First-principles data

When the (110) surface of Hg2InBi5 [Cm] is calculated with r2SCAN+rVV10 (remark: perhaps lowered by a distortion), the E_surf is 0.43 J m⁻².

We ran r2SCAN+U on the (102) orthorhombic B2MnO4 surface [Pbcn] and found that its E_surf is 0.57 J m⁻².

We ran r2SCAN on the (010) orthorhombic Al20Gd11O48Y surface [F222] (remark: may be polar) and found that its E_surf is 2.11 J m⁻².

When the (101) tetragonal AgInMg2Te4 surface [I-42m] is calculated with r2SCAN+rVV10, the E_surf is 0.49 J m⁻².